Computed values

When Na$_{2}$TaNbO$_{6}$ [Pmm2, No. 25] is calculated with DFT-PBEsol (remark: doubtful), the effective mass of electrons is 0.41 mₑ.